Within r2SCAN, InGa$_6$Sn (Amm2, #38) is found to have a shortest Ga–Ga distance of 2.63 Å, a distance between the nearest gallium and tin atoms of 2.72 Å and a distance between the nearest indium and gallium atoms of 2.81 Å.
Ti$_2$RhPt (C2/m, #12) was studied in r2SCAN, where its distance between the nearest titanium and rhodium atoms equals 2.72 Å and its distance between the nearest titanium and platinum atoms equals 2.73 Å.
C$_{16}$H$_{14}$NPS$_2$ (Pc, #7) was studied in r²SCAN+rVV10, where its distance between the nearest carbon and hydrogen atoms equals 1.08 Å, its shortest C–C distance equals 1.36 Å, its distance between the nearest carbon and nitrogen atoms equals 1.37 Å, its distance between the nearest carbon and sulfur atoms equals 1.66 Å and its distance between the nearest carbon and phosphorus atoms equals 1.80 Å.
TiNbSn (I4/mmm, #139) was studied in r2SCAN, where its shortest Nb–Nb distance equals 2.81 Å and its distance between the nearest titanium and tin atoms equals 2.81 Å.
Within r²SCAN+rVV10, Ba$_2$LaMnTe$_5$ (Cmc2$_1$, #36) is found to have a distance between the nearest manganese and tellurium atoms of 2.65 Å, a distance between the nearest lanthanum and tellurium atoms of 3.09 Å and a distance between the nearest barium and tellurium atoms of 3.46 Å.
Ba$_2$PmPaAs$_4$ (P2/m, #10) was studied in r²SCAN+rVV10, where its distance between the nearest protactinium and arsenic atoms equals 2.85 Å, its distance between the nearest promethium and arsenic atoms equals 3.00 Å and its distance between the nearest barium and arsenic atoms equals 3.26 Å.
Within r2SCAN, GdBe$_2$B$_4$O$_8$(BO$_3$) (Pna2$_1$, #33) is found to have a distance between the nearest boron and oxygen atoms of 1.35 Å, a distance between the nearest beryllium and oxygen atoms of 1.60 Å and a distance between the nearest gadolinium and oxygen atoms of 2.32 Å.
Within r²SCAN+rVV10, C14H15NO3S (P21) is found to have a distance between the nearest hydrogen and nitrogen atoms of 1.02 Å, a distance between the nearest carbon and hydrogen atoms of 1.08 Å, a distance between the nearest carbon and oxygen atoms of 1.36 Å, a shortest C–C distance of 1.38 Å and a distance between the nearest oxygen and sulfur atoms of 1.44 Å.
ordered Cs$_{1.5}$K$_{0.5}$ReO$_4$ (C2/m, #12) was studied in r2SCAN, where its distance between the nearest rhenium and oxygen atoms equals 1.76 Å, its distance between the nearest potassium and oxygen atoms equals 2.71 Å and its distance between the nearest cesium and oxygen atoms equals 2.89 Å.
Within r2SCAN, Li$_2$PbThS$_4$ (P2/m, #10) is found to have a distance between the nearest lithium and sulfur atoms of 2.71 Å, a distance between the nearest thorium and sulfur atoms of 2.75 Å and a distance between the nearest lead and sulfur atoms of 2.93 Å.
Within r2SCAN, MgMnCr$_2$Se$_6$ (R3, #146) is found to have a distance between the nearest chromium and selenium atoms of 2.51 Å, a distance between the nearest manganese and selenium atoms of 2.51 Å and a distance between the nearest magnesium and selenium atoms of 2.60 Å.
HfIr3Ga2 (P4/mmm) was studied in r2SCAN, where its distance between the nearest iridium and gallium atoms equals 2.61 Å and its distance between the nearest hafnium and iridium atoms equals 2.85 Å.
Ce$_2$Ti$_2$SiO$_9$ (C2/m, #12) was studied in r²SCAN+U, where its distance between the nearest silicon and oxygen atoms equals 1.59 Å, its distance between the nearest titanium and oxygen atoms equals 1.88 Å and its distance between the nearest cerium and oxygen atoms equals 2.24 Å.
Mg$_2$In$_2$S$_5$ (P$\bar{3}$m1, #164) was studied in r²SCAN+rVV10, where its distance between the nearest indium and sulfur atoms equals 2.37 Å and its distance between the nearest magnesium and sulfur atoms equals 2.56 Å.
Within r²SCAN+rVV10, FrLiCdSe2 (I-4m2) is found to have a distance between the nearest cadmium and selenium atoms of 2.66 Å, a distance between the nearest lithium and selenium atoms of 2.66 Å and a distance between the nearest francium and selenium atoms of 3.81 Å.
LaRhBi$_2$ (C2/c, #15) was studied in r²SCAN+rVV10, where its distance between the nearest rhodium and bismuth atoms equals 2.66 Å and its distance between the nearest lanthanum and rhodium atoms equals 3.22 Å.